Computed values

Si dangling bond (backed by three O) with added H near the interface of SiO2 on Si0.75Ge0.25(001) strained to Si, a-SiO₂ side of interface 2, d = 3.6 Å by DFT-r2SCAN (remark: one site in one model; a lower structure may be missing; the same calculation in HSE06 missed its lab check) => E_bind of H (isolated-atom reference, positive = stable against loss of the atom), same charge 0 with and without the atom 4.21 eV, binding energy relative to an isolated H atom (positive if bound) with the Fermi level at the valence band maximum of Si₀.₇₅Ge₀.₂₅ 4.21 eV, H binding energy relative to the gas-phase atom (positive when bound, E_F midway between the VBM and CBM of Si₀.₇₅Ge₀.₂₅) 4.21 eV, BE w.r.t. free H atom (positive = bound, E_F at Si₀.₇₅Ge₀.₂₅ CB edge) 4.21 eV
amorphous Si2N2O, reaction Si-O + H2S → Si-SH + H-O of one molecule with one Si-O bond, at one 1.64 Å bond picked as typical, with the attacked Si bonded to 1 O and 3 N, and the leaving O to 2 Si at an angle of 114° to the bond by r²SCAN on r²SCAN+rVV10 geometries (remark: barely checked against measurements; a learned potential made the glass; probably about 0.2 eV too low, to judge by coupled cluster on molecules; the highest of 2 saddles; the attacked bond doesn't fully break) => transition-state energy relative to the gas-phase molecule and pristine glass 4.01 eV
single interstitial Co atom in a-Ge₂As₃Se₅, ground-state site in each structural model, averaged over models by HSE06 on r²SCAN geometries (remark: not checked against measurements; a learned potential made the glass; the guest binds to a flaw of the glass in some cells; an electronic state is unsure; charge or spin leaves the guest in some cells; inside a band) => (+3/+2) CTL above the VBM -0.53 eV
the gas-phase protolysis Nb(CH3)3Cl2 + CH3OH → Nb(CH3O)(CH3)2Cl2 + CH4 by transition-state theory with Eckart tunneling on ωB97M-V//ωB97X-D3(BJ) (remark: this method missed its lab check on rates) => log10 rate constant (cm3 molecule-1 s-1, 100 °C, high-P limit) -19.7, log10 rate constant (cm3 molecule-1 s-1, 200 °C, high-P limit) -18.7, log10 rate constant (cm3 molecule-1 s-1, 300 °C, high-P limit) -18.0, log10 rate constant (cm3 molecule-1 s-1, 400 °C, high-P limit) -17.5
clean GaAs(110) slab, C atom (bonded to 3 H and Pt; C-Pt 2.03 Å) of intact adsorbed Pt(MeCp)Me3, at a coverage of 0.74/nm² by r²SCAN on r²SCAN+rVV10 geometries (remark: partly dissociated, with a bond stretched by over 18%) => net Bader charge of the carbon atom in the ground state 0.01 e
isolated Zr adatom on single-layer hexagonal BN by r²SCAN+rVV10 (remark: this method missed its lab check on metal adatoms) => ΔE_ads from the free atom (negative = exothermic) -1.007 eV
reaction Rh(acac)(cod)* → Rh(cyclo[CH2CH2CHCHCH2CHCHCH])(acac)* + H* on Rh(211) precovered with 11.2 B per nm², 1.78 nm² cell, acac: acetylacetonate, cod: 1,5-cyclooctadiene by harmonic transition-state theory on r²SCAN+rVV10//rev-vdW-DF2 (remark: the same calculation in rev-vdW-DF2 missed its lab check on clean surfaces' barriers; the barrier may be far too high, as the path may not begin at the reactant's lowest pose; the slab's lower magnetic state isn't used; may be too fast, as any rise to the separated fragments isn't counted) => log10 of the probability of reaction per surface impingement from the gas at 300 °C 0.0
rock-salt TiN (Fm-3m), Ni migration by the vacancy mechanism, path: the lowest for long-range travel, on Ti's site, paired with a vacancy of Ti by RPBE (remark: not checked against measurements) => lowest principal component of the activation elastic dipole tensor, transition state minus the orientation average of the ground state (positive if the crystal expands) 0.0 eV, intermediate principal value of the saddle-point elastic dipole tensor relative to the orientation-averaged ground state (positive = expansive) 8.4 eV, maximum eigenvalue of the elastic dipole difference P_saddle − ⟨P_gs⟩, with ⟨ ⟩ the average over orientations (positive = expansive) 17.7 eV
gas-phase dissociation Cr(CO)4(PMe3) → Cr(CO)4 + PMe3 by PBE0-D3(BJ)//ωB97X-D3(BJ) (remark: not checked against measurements) => bond dissociation energy D_0 2.03 eV
aqueous [Hf(C7H4O3)(OH)4]²⁻, octahedral, singlet, ligand bound by 1 carboxyl O and 1 phenolic O; ligand, in any protonation state: salicylate by B3LYP-D4/C-PCM with no outer waters => O–H distance for the bond involving the most positive hydrogen atom 0.966 angstrom, vibrational ZPE 377.7 kJ mol⁻¹, coordination number of the Hf center 6
In₂O₃ (amorphous), In atom (bonded to 5 O; 3.39 Å from the defect) at an O vacancy holding one H (charge -1; as H on metal; the missing O was bonded to 3 In; nearest metals In at 1.7 Å, In at 1.9 Å, In at 2.2 Å, In at 3.3 Å and In at 3.7 Å) by DFT-r2SCAN (remark: not checked against measurements; a learned potential made the glass; the structure isn't a minimum in HSE06; it may ionize in a larger cell; metals trap two of the electrons, and in HSE06 such forms are almost never as stable as charge +1; without the cell's charged background, about 0.2 eV higher per unit of positive charge; with the core hole its sign may differ) => In 1s BE shift (initial state only) vs. mean In BE of the defect-free film -0.06 eV, initial-state ΔBE(In 1s) vs. the same atom without the defect 0.17 eV
pristine copper (111) substrate, C atom (bonded to N and 3 C) of intact adsorbed tBuNHNH2, at a coverage of 1.14/nm² by RPBE ΔSCF on r²SCAN+rVV10 geometries (remark: not checked against measurements; the hole is probably overscreened in this small cell) => core-level C 1s binding-energy shift (relative to C bonded to N and 3 C in gaseous tBuNHNH2, after adding the adsorbate-free surface's work function) 0.34 eV